First-principles data

When I substituting for Se (site 3 of 4) in 6R-TaSe2 (R3m) (1 in 16) is calculated with PET-MAD-S 1.6 (machine-learned potential) (remark: doubtful: it includes the strain energy of another functional's geometry), the substitution energy is 0.37 eV.

We ran SG4 on As substituting for Sn in Cu2Sn (P4/nmm) (1 in 8) (remark: doubtful: it includes the strain energy of another functional's geometry) and found that its substitution energy is 0.36 eV.

We ran HSE06 on a substitutional cadmium impurity at the tantalum site in L12 Ir₃Ta (Pm-3m) (1 of 8 replaced) and found that its electronic DOS in a window of about ±0.4 eV centered on the Fermi energy is 0.306 states/eV per atom.

We ran r²SCAN on CaAg2GeSi (I4mm) and found that its electronic DOS in a window of about ±0.2 eV centered on the Fermi energy is 0.274 states/eV per atom.

We ran r²SCAN+D3(BJ)-ATM+SOC on the tetragonal Pt₃Ru₄(1 1 0) surface (I4/mmm) (d_slab = 9.5 Å) and found that its electronic DOS in a window of about ±0.2 eV centered on the Fermi energy is 1.079 states/eV per atom.

We ran HSE06 on the tetragonal NiPtCo₃Fe₅(1 1 0) surface (P4mm) (d_slab = 3.8 Å) and found that its theoretical energy gap is 0.00 eV.

We ran r²SCAN on a neutral N vacancy in Co2N (Pbcn) (24-atom cell) (remark: doubtful) and found that its electronic DOS in a window of about ±0.4 eV centered on the Fermi energy is 0.831 states/eV per atom, its spin polarization P close to the Fermi level is -30.88 %, its net μ_spin per cell is 8.467 Bohr magnetons and its largest single-site spin moment (m_max) is 1.583 Bohr magnetons.

We ran GGA-PBEsol on the tetragonal Zn₂Pd₂Ca(1 0 0) surface (I4/mmm) (d_slab = 4.1 Å) and found that its surface energy per unit area is 1.11 J/m².

We ran HSE06 on a neutral oxygen monovacancy (site 1 of 3) in α-CuSr₂B₂O₆ (supercell of 44 atoms) and found that its theoretical energy gap between occupied and unoccupied states is 2.558 eV, its net μ_spin per cell is 2 Bohr magnetons and its largest single-site spin moment (m_max) is 0.730 Bohr magnetons.

When Sc2Ga3AlN6 (Cmmm) is calculated with sX-LDA, the theoretical min. direct gap is 1.921 eV.

We ran HSE06 on a substitutional lanthanum impurity at the yttrium site in tetragonal Cu₂ScYO₂Se₂ (P4mm) (1 of 4 replaced) and found that its substitution energy is 0.19 eV.

When Mg2Zr2PdAuIn2 (P-4m2) is calculated with PET-OMat-S (machine-learned potential), the volume is 20.1 Å³/atom.

When a neutral Sc vacancy in ScCo2In (P4/mmm) (32-atom cell, from the pure elements) is calculated with r²SCAN, the ΔEf is 4.11 eV.

We ran SevenNet-0 (machine-learned potential) on the hexagonal Nb₂TiC(10-10) surface (P6₃/mmc) (d_slab = 13.3 Å) and found that its surface energy per unit area is 2.56 J/m².

When monoclinic Al₂Zn₃Si₃N₈ (Pm) is calculated with HSE06, the enthalpy of formation is -0.63 eV atom⁻¹.

When a substitutional indium impurity at the tin site (next to 3 Br and 3 I) in trigonal Sn₃Br₂I₄ (P-3m1) (1 of 12 replaced) is calculated with revPBE0, the theoretical energy gap between occupied and unoccupied states is 1.182 eV.